DFT results

formula, system, method, remark, result
reaction Ru(CH2CHCH2)(cod)* → Ru(cod)* + CH2CHCH2* on Ru(0001), "cod: 1,5-cyclooctadiene", optB88-vdW//rev-vdW-DF2, this method puts whole depositions too far uphill, ΔrE for separately adsorbed species -0.23 eV
bare Mo(110), "reaction BuPO3H2 → PC4H11O2* + O* (BuPO3H2 = butylphosphonic acid), 1.12 nm² cell", optB88-vdW//r2SCAN+rVV10, not checked against measurements, adsorbed-product state energy with respect to the isolated reactants (with annealing of the surface) -3.33 eV
"methylated amorphous SiO2 (a model of SiOCH), with 2.8 Si-CH3 and 1.4 OH per nm²", "reaction O-H* + Ru(EtCp)2 → O-Ru(EtCp)* + EtCpH (Ru(EtCp)2 = bis(ethylcyclopentadienyl)ruthenium) at a full inhibitor layer of butyltrihydroxysilane (bound by Si(nBu)(OH)3 → SiC4H11O3* + H*; 2.8 per nm²), 1.45 nm² cell", ωB97M-V//r2SCAN+rVV10, not checked against measurements; one patch of a glass that a learned potential made; the slab may have a lower form, "ΔEr for forming the adsorbed products from the non-interacting reactants 1.50 eV; ΔE, separated reactants → separated products 2.59 eV"
the reaction Cu(hfac)(cod)* + H* → Cu(cod)* + Hhfac* on Al-terminated θ-CuAl2(001), "Hhfac: hexafluoroacetylacetone (enol), cod: 1,5-cyclooctadiene, hfac: hexafluoroacetylacetonate", RPBE//rev-vdW-DF2, this method puts whole depositions too far uphill; a bond is so stretched that an adsorbate may be little more than its pieces, ΔrE for separately adsorbed species -0.67 eV
La2Si2O7 glass, "reaction Si-O + H2O → Si-OH + H-O of one molecule with one Si-O bond, one scissile bond (1.59 Å, chosen for a low TS), attacked Si center bound to 4 O, leaving-group O to 1 Si and 2 La at 105° and 141° to the scissile bond", r2SCAN+rVV10, this method missed its lab check on reaction energies; a learned potential made the glass; other bonds change too; the search is unsure in glasses with a metal; the attacked bond doesn't fully break, product-state energy with the free molecule plus empty glass as the zero of energy (negative = more stable) -0.43 eV
the reaction CH2OH* → CHOH* + H* on Ni-terminated δ-Ni2Si(100) (axes b < a < c), -, rev-vdW-DF2, not checked against measurements, ΔrE for separately adsorbed species 0.27 eV
reaction HMe-amd* → Me-amd* + H* on Rh(111), "HMe-amd: N,N'-dimethylacetamidine, Me-amd: N,N'-dimethylacetamidinate", rev-vdW-DF2, not checked against measurements, ΔrE for separately adsorbed species -0.05 eV
reaction Ti(CH3CH(CH3)O)* → Ti(CH3C(CH3)O)* + H* on N/Ti-terminated TiN(100), -, optB88-vdW//rev-vdW-DF2, this method puts whole depositions too far uphill, ΔrE for separately adsorbed species 0.90 eV
reaction AlH(Cp)* → AlH* + (Cp)* on Al/Co-terminated CoAl(110), -, optB88-vdW//rev-vdW-DF2, this method puts whole depositions too far uphill, ΔrE for separately adsorbed species 0.14 eV
hydroxylated α-Al2O3(0001) surface (15.3 bridging OH nm⁻²), "reaction O-AlMe2* + O3 → O-AlMe(OOOMe)* (oxidant's insertion; following O-H* + AlMe3 → O-AlMe2* + CH4; the grafted Al is bonded to one O and one OH of the surface), surface cell area 1.37 nm²", r2SCAN+rVV10, not checked against measurements, "ΔE_rxn from the separated reactants to the product -3.55 eV; best-site reaction energy, separated reactants to product (best of the sites found) -3.84 eV"
bare W(110), "reaction MoF6 → MoF5* + F* at a full inhibitor layer of acetic acid (bound by AcOH → C2H3O2* + ½ H2; 7.4 per nm²), less one molecule per cell,, 1.48 nm² cell", optB88-vdW//r2SCAN+rVV10, "not checked against measurements; a product has no bond to the surface, and might desorb", ΔEr for forming the adsorbed products from the non-interacting reactants -2.03 eV
Si(100)-(2×1):F with one F on each dimer atom, "etch step (*Si)2GeF2 → the surface without it + GeF2(g) (GeF2 leaving; once the site has reacted with 1 F2; Ge in place of the reacting Si atom), surface unit cell of 1.18 nm²", rev-vdW-DF2//r2SCAN+rVV10, r2SCAN+rVV10 missed its lab check on desorption, E_rxn to the isolated products 1.75 eV; ΔE_des of the gaseous product 0.43 eV
amorphous Ta2O5 with 4.7 OH per nm², "reaction [C2H5O]* + Ru(EtCp)2 → EtCp* + [C2H5O]Ru(EtCp) (Ru(EtCp)2 = bis(ethylcyclopentadienyl)ruthenium) at a full inhibitor layer of ethanol (bound by EtOH + OH* → C2H5O* + H2O; 4.7 per nm²), less one molecule per cell,, 1.27 nm² cell", rev-vdW-DF2//r2SCAN+rVV10, not checked against measurements; one patch of a glass that a learned potential made; the slab has a lower form, "ΔE, separated reactants → separated products 2.54 eV"
reaction Mo(N(CH3)2)2(NH2)* → Mo(HN(CH3)2)(N(CH3)2)(NH)* on Mo/N-terminated β-Mo2N(001), -, rev-vdW-DF2, this method puts whole depositions too far uphill, ΔrE for separately adsorbed species 0.15 eV
the reaction Ni(EtCp)* → Ni(cyclo[C(CHCH3)CHCHCHCH])* + H* on Al/Ni-terminated NiAl(110), -, rev-vdW-DF2, this method puts whole depositions too far uphill, ΔrE for separately adsorbed species 0.62 eV
bare C54-TiSi2(001), "reaction HfCl4 → HfCl3* + Cl* at a full inhibitor layer of acetic acid (bound by AcOH → C2H3O2* + H*; 3.2 per nm²), 1.57 nm² cell", rev-vdW-DF2//r2SCAN+rVV10, not checked against measurements; the slab has a lower form, ΔEr for forming the adsorbed products from the non-interacting reactants -1.26 eV